{"compound": "Cs₂ZnGeSe₄", "space_group": "P4/nbm", "method": "B3LYP", "calculated smallest direct gap [eV]": 2.849}
{"compound": "chalcopyrite CdGeAs₂", "system": "0.5 GPa", "method": "evGW@r²SCAN", "calculated smallest direct gap [eV]": 0.534, "experiment": "CdGeAs2 (I-42d) at ambient pressure: band gap 0.53 eV"}
{"compound": "CH₃F₂NOS", "space_group": "P1̄", "system": "0.5 GPa", "method": "LDA", "calculated smallest direct gap [eV]": 5.293}
{"compound": "spinel ZnGa2O4", "space_group": "Fd-3m", "method": "evGW0@r²SCAN", "calculated smallest direct gap [eV]": 5.152}
{"compound": "ZrS₃", "space_group": "P2₁/m", "system": "-1.5% [001] uniaxial strain", "method": "GFN1-xTB (tight binding)", "remark": "doubtful: it relaxed to a cell whose proportions differ from the given one's by over 8%", "calculated smallest direct gap [eV]": 1.168, "experiment": "unstrained ZrS3 (ZrSe3 type, P21/m): smallest direct gap 2.57 eV (single crystal, E perpendicular to b, optical absorption)"}
{"compound": "SbN₉", "space_group": "R3̄", "method": "HSE06+D3", "calculated smallest direct gap [eV]": 3.934, "median energy of the optical transitions [eV]": 7.105}
{"compound": "Mg3N2", "space_group": "P-3m1", "method": "PBEsol", "calculated smallest direct gap [eV]": 1.665, "experiment": "Mg3N2 (anti-bixbyite, Ia-3): band gap 2.8 eV"}
{"compound": "NaSnCl3", "space_group": "Cm", "method": "DD-r²SCANH", "calculated smallest direct gap [eV]": 5.292}